Calculated properties

crystal; symmetry; case; functional; remark; substitution energy E_sub [eV]
La₂Ni₂SbP; P-6m2; substitutional Pt on the Ni site (Pt_Ni) (next to 3 Sb), sublattice concentration 1/8; HSE; doubtful: it includes the strain energy of another functional's geometry; -0.79
Ga₂SiTe; I-42d; substitutional Ge on the Si site (Ge_Si), sublattice concentration 1/8; GGA-PBEsol; -; -0.16
GaS; R-3m; substitutional Pd on the S site (Pd_S), sublattice concentration 1/14; r²SCAN+rVV10; -; 2.15
rock-salt TaC; Fm-3m; Pd substituting for Ta, 1 in 16; GGA-PBEsol; doubtful; 5.10
Mg4La5Ag; P4/mmm; In substituting for Ag, 1 in 4; r²SCAN+D3(BJ)-ATM; doubtful: it includes the strain energy of another functional's geometry; -0.72
Cr₂₃C₆; Fm-3m; substitutional Mn on the Cr site (Mn_Cr) (3-fold site), sublattice concentration 1/23; MS-B86bl; doubtful: the cell isn't fully relaxed; -0.02
LaZnIn; P6₃mc; substitutional Ag on the In site (Ag_In), sublattice concentration 1/8; GGA-PBEsol; -; 0.91
Ga₃N₂P; P3m1; substitutional Si on the Ga site (Si_Ga) (next to 1 N), sublattice concentration 1/12; MACE-MPA-0 (machine-learned potential); -; -0.36
CaAg₆Ga₄; P-6m2; substitutional Sn on the Ga site (Sn_Ga) (9-fold site), sublattice concentration 1/12; r²SCAN+D3(BJ)-ATM; -; 0.40
Au₄Ga₃Sb₃; P3m1; substitutional In on the Au site (In_Au) (site 3 of 4), sublattice concentration 1/12; HSE; -; 0.81
V₃Sn; P4/mmm; substitutional Pb on the Sn site (Pb_Sn), sublattice concentration 1/8; GGA-PBEsol; -; 1.26
Ba₂Pd₄Sn₃Bi; C222; substitutional Pb on the Sn site (Pb_Sn) (5-fold site), sublattice concentration 1/9; GGA-PBEsol; -; 0.57
Ta₂O₅; Cmmm; substitutional Au on the Ta site (Au_Ta), sublattice concentration 1/8; HSE; doubtful: it includes the strain energy of another functional's geometry; 13.61
YSc3In2N6; C2; O substituting for N (site 1 of 3), 1 in 18; GGA-PBEsol; -; -2.35
YCuF₆; R-3; substitutional Zn on the Cu site (Zn_Cu), sublattice concentration 1/4; PET-OMat-S (machine-learned potential); -; -1.20
BaSrRhO₃; C2/m; substitutional S on the O site (S_O) (site 2 of 3), sublattice concentration 1/18; HSE; doubtful: it includes the strain energy of another functional's geometry; 1.99